Task: estimate the RPBE//rev-vdW-DF2 result for CHCHCHC(CH)CHC_ads on ruthenium (0001) (remark: the same calculation in rev-vdW-DF2 missed its lab check).
Answer: ΔEf [CH4(g)/H2(g) reference] 8.66 eV

Q: What does optB88-vdW//rev-vdW-DF2 give for Ni(cyclo[CCHCHCHCH])(NO) adsorbed on Ni-terminated δ-Ni2Si(100) (axes b < a < c) (remark: the same calculation in rev-vdW-DF2 missed its lab check)?
A: The formation energy with Ni(s), CH4(g), NH3(g), H2O(g) and H2(g) as reference species is 7.38 eV.

Task: estimate the HSE06 (relaxed in HSE06) result for N_O in amorphous In-Zn oxide (In:Zn = 1:5) (O site originally coordinated by two Zn (2.00, 2.11 Å) and two In (2.15, 2.21 Å), Fermi level at the CBM, relative to ½N2 and ½O2) (remark: a learned potential made the glass; not checked against measurements, and a related check on crystals missed; one site in one model).
Answer: E_form, charge state +1 4.98 eV, E_form, charge state 0 4.72 eV and E_form, charge state -1 4.20 eV

Task: estimate the DFT-HSE06 result for a peroxide defect formed by hole self-trapping (charge state +2) in a-InGaZnO4 (on atoms within a few Å of an O site at the top of the valence band, originally bonded to Zn at 1.97 Å, Ga at 1.99 Å, In at 2.13 Å, Zn at 2.16 Å, Fermi level at the conduction band minimum, against the perfect film) (remark: a learned potential made the glass; not checked against measurements, and a related check on crystals missed; one site in one model).
Answer: E_form, charge state +2 3.18 eV

Task: estimate the RPBE//rev-vdW-DF2 result for CH2NC(CH3)NC adsorbed on Rh(111) (remark: the same calculation in rev-vdW-DF2 missed its lab check).
Answer: formation energy relative to CH4(g), NH3(g) and H2(g) 6.18 eV

Task: estimate the optB88-vdW//rev-vdW-DF2 result for CH3C(CH2)(CH3)NH2 adsorbed on the N/Ti termination of TiN(100) (remark: the same calculation in rev-vdW-DF2 missed its lab check).
Answer: formation energy relative to CH4(g), NH3(g) and H2(g) 2.01 eV

Task: estimate the HISS result for amorphous gallium zinc oxide (Ga:Zn = 1:5 in atomic ratio) with interstitial oxygen (EF = Ec, μ = ½E(O2), O_a–O_b peroxo species when q = 0, r(O_a–Zn) = 1.99, 2.02 Å, r(O_b–Zn) = 2.05, 2.12 Å) (remark: a learned potential made the glass; not checked against measurements, and a related check on crystals missed; one site in one model).
Answer: E_form, charge state 0 0.61 eV and E_form, charge state -2 -2.72 eV

Task: estimate the optB88-vdW//rev-vdW-DF2 result for SiHCl2 adsorbed on the O-precovered (12.1 nm⁻²), Si-terminated (112) surface of tetragonal MoSi2 (slab area 1.24 × 10⁻¹⁴ cm² per cell) (remark: the same calculation in rev-vdW-DF2 missed its lab check on clean surfaces; the surface itself rearranges; the layer has a lower arrangement that the search missed; may include a further rebuilding of the surface).
Answer: formation energy relative to HCl(g), SiH4(g) and H2(g) -2.09 eV

Q: What does optB88-vdW//rev-vdW-DF2 give for Si(CH3)(CHCH2)_ads on copper (111) (remark: the same calculation in rev-vdW-DF2 missed its lab check)?
A: The formation energy relative to CH4(g), SiH4(g) and H2(g) is 2.23 eV.

Q: What does RPBE//rev-vdW-DF2 give for Hf(NH3)CpCl adsorbed on Hf/N-terminated HfN(100) (remark: the same calculation in rev-vdW-DF2 missed its lab check; the program warned about an electronic state)?
A: The formation energy with Hf(s), CH4(g), HCl(g), NH3(g) and H2(g) as reference species is 3.96 eV.

Q: What does DFT-HSE06 give for Si_i point defect near the SiO2-on-Si3N4 interface (6.6 Å into the amorphous Si3N4 from interface 2, bonded to 4 N at charge +4, bonded to 1 H + 2 N + 1 Si at charge -2, Fermi level at the VBM of amorphous Si3N4, against Si) (remark: one site in one model; the defect moves or rebonds away from this site; not checked against measurements)?
A: The E_form(q = 0) is 0.20 eV.

Q: What does HSE06 (relaxed in HSE06) give for N on O's site in amorphous In-Ga-Zn oxide (In:Ga:Zn = 2:2:1) (at an O site originally bonded to In at 2.05 Å, In at 2.07 Å, In at 2.14 Å, Fermi level at the conduction band minimum, against ½N2 and ½O2) (remark: a learned potential made the glass; not checked against measurements, and a related check on crystals missed; one site in one model)?
A: The E_form, charge state +1 is 5.23 eV and the E_form, charge state -1 is 3.85 eV.